Simulation summary

| formula | symmetry | system | functional | remark | result |
|---|---|---|---|---|---|
| orthorhombic CrIrCo$_2$ | Cmcm, No. 63 | - | DFT-PBEsol | - | net magnetic moment 0.1 μB per atom |
| CoNiAu2Sn8 | I4/mmm | - | DFT-HSE06 | - | volume 22 Å³ per atom |
| tetragonal Zr$_2$Ir$_2$CoNiAl$_2$ | P-4m2, No. 115 | - | DFT-PBEsol | - | density of states within about 0.4 eV of the Fermi level 0.568 states/eV per atom; spin polarisation near the Fermi level 11.97 %; largest spin moment on one atom 1.049 μB |
| monoclinic Hf$_2$Zr$_3$S$_7$Se$_3$ | Cm, No. 8 | nanosheet, 1 layer | MS0 | doubtful: it includes the strain energy of another functional's geometry | formation energy -1.6 eV per atom |
| LiLuS2 | R-3m | As substituting for S, 1 in 14 | r2SCAN+D4 | - | substitution energy 3.6 eV |
| TaMnIr2 | P4/mmm | Nb substituting for Ta, 1 in 8 | DFT-PBEsol | - | substitution energy 0.2 eV |
| triclinic Pb$_4$Sn$_3$Te$_7$ | P-1, No. 2 | neutral Vac$_{Te}$ (next to 2 Pb and 4 Sn), 28-atom cell, from the pure elements | DFT-HSE06 | doubtful: it includes the strain energy of another functional's geometry | formation energy 2.3 eV |
| rhombohedral FrIBrCl | R3m, No. 160 | neutral Cl$_{i}$, 32-atom cell | DFT-PBEsol | - | net spin moment of the cell 1 μB; largest spin moment on one atom 0.383 μB |
| orthorhombic MgZn$_2$Te$_3$ | C222$_1$, No. 20 | (110) facet, 17.7 Å film | HISS | doubtful: it includes the strain energy of another functional's geometry | surface energy 0.5 J/m² |
| trigonal In$_2$Al$_4$N$_3$P$_3$ | P3m1, No. 156 | Fe$_{Al}$ (site 4 of 4), 1 in 12 | DFT-PBEsol | doubtful: the moment doesn't fit the electron count, so bands are partly filled on this k-mesh | calculated gap between filled and empty levels 0.000 eV |
| monoclinic Sn$_5$Ge$_7$ | P2, No. 3 | neutral Vac$_{Ge}$ (site 4 of 4), 24-atom cell | DFT-r2SCAN | - | mean outward shift of the defect site's first shell of neighbours -0.261 Å; largest shift of a host atom 0.491 Å |
| ScGeNbO6 | P42nm | Sn substituting for Nb, 1 in 4 | SOGGA | - | calculated widest gap near the Fermi level 2.168 eV; calculated gap between filled and empty levels 0.000 eV |